Computed values

At the LDA level, MoCu2Al (space group No. 99) shows a mean atomic volume of 13 Å3/atom.